Calculated properties

r2SCAN-D4 on a saddle from the learned potential OrbMol-v2 run on O-atom transfer PtCl2(CO)2(g) + N2O(g) → PtOCl2(CO)2(g) + N2(g) (remark: not checked against measurements; DFT didn't confirm this saddle; strong spin-orbit coupling is left out; a far lower saddle may exist) finished: singlet TS electronic energy with respect to the isolated reactants = 260.6 kJ mol⁻¹
PBE0-D3(BJ) on a saddle from the learned potential OrbMol-v2 run on ligand redistribution Al(C2H5)2(CH3)(g) + Zn(C2H5)2(g) → Al(C2H5)3(g) + Zn(C2H5)(CH3)(g) (remark: not checked against measurements; DFT didn't confirm this saddle) finished: singlet TS electronic energy with respect to the isolated reactants = -64.6 kJ mol⁻¹
r2SCAN-D4 on a saddle from the learned potential OrbMol-v2 run on bimolecular gas-phase insertion step SiCl2 + CrO2Cl2 → CrO2(SiCl3)Cl (remark: not checked against measurements; DFT didn't confirm this saddle) finished: singlet TS electronic energy with respect to the isolated reactants = -17.8 kJ mol⁻¹
PW6B95-D3(BJ) on a saddle from the learned potential OrbMol-v2 run on ligand redistribution Mo(CH2CHCH2)4(g) + AlH3(g) → MoH(CH2CHCH2)3(g) + AlH2(CH2CHCH2)(g) (remark: not checked against measurements; DFT didn't confirm this saddle) finished: transition-state energy without ZPE or thermal corrections vs. the free reactants (singlet route, step 2 of 2) = -48.7 kJ mol⁻¹
PW6B95-D3(BJ) on a saddle from the learned potential OrbMol-v2 run on SiHI2 + HF abstraction channel of the gas-phase F + SiH2I2 reaction (remark: not checked against measurements; DFT didn't confirm this saddle) finished: relative electronic energy of the doublet TS (separated reactants = 0) = -1.5 kJ mol⁻¹
ωB97M-V on a saddle from the learned potential OrbMol-v2 run on reaction of RhH(CO)4 with CH3SH to form Rh(CH3S)(CO)4 and H2 in the gas phase (remark: not checked against measurements; DFT didn't confirm this saddle) finished: singlet TS electronic energy with respect to the isolated reactants = 273.8 kJ mol⁻¹
PW6B95-D3(BJ) on a saddle from the learned potential OrbMol-v2 run on ligand redistribution RuF5(g) + Al(CH3)2Cl(g) → RuClF4(g) + Al(CH3)2F(g) (remark: not checked against measurements; DFT didn't confirm this saddle) finished: transition-state electronic energy relative to the separated reactants (quartet path, step 2 of 2) = -210.0 kJ/mol
PBE0-D3(BJ) on a saddle from the learned potential OrbMol-v2 run on gas-phase Cl2 activation by Pt(CH3)2(CO)2 through oxidative addition to yield Pt(CH3)2Cl2(CO)2 (remark: not checked against measurements; DFT didn't confirm this saddle) finished: singlet TS electronic energy with respect to the isolated reactants = 102.8 kJ mol⁻¹
ωB97M-V on a saddle from the learned potential OrbMol-v2 run on reaction of RuH2(O)F2 with H2 to form RuH3(O)F and HF in the gas phase (remark: not checked against measurements; DFT didn't confirm this saddle; a species has a lower, rearranged form) finished: singlet TS electronic energy with respect to the isolated reactants = 116.2 kJ mol⁻¹
PBE0-D3(BJ) on a saddle from the learned potential OrbMol-v2 run on ligand redistribution WOCl4(g) + Ga(CH3)3(g) → WO(CH3)Cl3(g) + Ga(CH3)2Cl(g) (remark: not checked against measurements; DFT didn't confirm this saddle) finished: transition-state energy without ZPE or thermal corrections vs. the free reactants (singlet route, step 1 of 2) = -18.6 kJ mol⁻¹